Formula; Space group; System; Theory; Surface formation energy [J/m²]
LaRhGe2; Cmcm; (001) surface; r2SCAN+rVV10; 1.33
(0001)-oriented Sr2CuO2Br surface; R-3m; -; r2SCAN; 0.52
(211)-oriented GeSi31 surface; I-43m; -; r2SCAN; 1.59
(211)-oriented Si31Bi surface; I-43m; -; r2SCAN; 1.37
(210)-oriented Sc2Au surface; Pnma; -; LDA; 1.56
(11-20)-oriented SrGaGeH surface; P3m1; -; r2SCAN+rVV10; 0.99
(11-20)-oriented SrAlSiH surface; P3m1; -; r2SCAN+rVV10; 1.13
(211)-oriented HfAu2Zn surface; Fm-3m; -; r2SCAN+rVV10; 1.79
AlB2-type HfB2; P6/mmm; (11-22) surface; r2SCAN+rVV10; 3.51
(001)-oriented Y2Ir2Al surface; Immm; -; r2SCAN; 1.27
(101)-oriented Sc2Au2Sn surface; P4/mbm; -; r2SCAN; 1.27
(111)-oriented ZrAu2Zn surface; Fm-3m; -; r2SCAN+rVV10; 1.62
(0001)-oriented ScAuGe surface; P6_3mc; -; r2SCAN; 1.44
(110)-oriented inverse perovskite Ba3PbO surface; Pm-3m; -; r2SCAN+rVV10; 0.64
Heusler Cu2ZrAl; Fm-3m; (110) surface; r2SCAN+rVV10; 2.12
(221)-oriented CsCl-type ScAu surface; -; -; r2SCAN; 1.33